DFT results

## Zr5S2 in C2/c, (001) surface, 12.7 Å film
LDA results
work function: 3.8 eV

## (0001)-oriented Fe2Al surface in P-3m1, No. 164, 10.2-Å-thick slab
PBEsol results
work function: 3.9 eV